{"formula": "HCHO* dissociation to HCO* + H* on Cl/Ru(0001) with 5.9 Cl atoms/nm²", "case": "1.02 nm² surface supercell", "xc": "harmonic transition-state theory on rev-vdW-DF2", "remark": "this method missed its lab check on clean surfaces' barriers; any barrier to entering the layer is left out", "base-10 logarithm of the reaction probability per incident gas molecule at 300 °C, if not blocked by the layer": 0.0}
{"formula": "H₂O* → OH* + H* on acac-precovered Ir(111) (3.1 acac/nm²)", "case": "1.61 nm² cell, acac: acetylacetonate", "xc": "harmonic transition-state theory on RPBE//rev-vdW-DF2", "remark": "the layer has a lower arrangement that the search missed; the barrier may be too high, as the path starts above the reactants' lowest state; counts from the reactant's rearranged layer; the top may be too high, as its layer is in a higher form than the reactant's; the search may have missed a lower arrangement of the layer; any barrier to entering the layer is left out", "base-10 logarithm of the reaction probability per incident gas molecule at 300 °C, if not blocked by the layer": -9.8}